Computed values

- CF adsorbed on α-cristobalite SiO2(101) with 2.4 OSiMe3 and 2.4 OH per nm², coverage 0.61 per nm², intact: r²SCAN+rVV10 (remark: distant slab atoms move, so it may depend on the cell's size; one of several forms of this termination; at best metastable, as a reacted form is lower in r2SCAN+rVV10) shortest nonbonded distance from C of the adsorbed species to H of the substrate surface 2.08 Å, largest Δd(C-F) on adsorption -0.003 Å